Crystal & Symmetry & Functional & Bulk modulus B$_0$ [GPa] \\
\hline
ZnHgIn4S8 & F-43m & PBE+D3(BJ) & 72 \\
Bi$_2$ScSbS$_3$Te$_3$ & Cm & optB88-vdW & 31 \\